crystal & symmetry & system & theory & remark & result \\
\hline
SnCdS2 & P-3m1 & - & rSCAN & - & hole mass (harmonic mean over directions) 0.506 m_e \\
ordered Sn0.1Ge0.3Si0.6 & Imm2 & -1.5% (100) biaxial strain & rev-vdW-DF2 & - & calculated band gap 0.00 eV \\
NbPdGeSi & Pmn21 & - & DFT (PBEsol) & - & density of states within about 0.2 eV of the Fermi level 0.773 states/eV per atom \\
Cu3Al2GaS6 & C2/m & - & LDA+U & doubtful & hole mass (harmonic mean over directions) 0.601 m_e \\